We ran r²SCAN on HSE06 geometries on Hf on Al's site next to Y on Al's site in wurtzite AlN (P63mc) (charge 0, spin 1/2, about C1 symmetry, nucleus: Al with 4 N at 1.85 to 1.92 Å, 3.07 Å from the atom with the most spin) (remark: the isotropic part lacks core polarization) and found that its isotropic component of the aluminum-27 hyperfine interaction is 6.73 MHz and its ²⁷Al anisotropic hyperfine constant b (A∥ = a + 2b) is 5.69 MHz.